iridium oxide in P42/mnm, #136, Re solute, chemical potentials bounded by the elemental phases or spontaneous vacancy formation, competing compounds not considered | r²SCAN (remark: this method missed its lab check; this route is in doubt) | activation energy for Ir-vacancy-mediated diffusion at equilibrium under Ir-rich conditions, referenced to the most stable site: 8.16 eV | O-rich equilibrium activation enthalpy of diffusion via V_Ir, with its most stable site as the zero of energy: 5.30 eV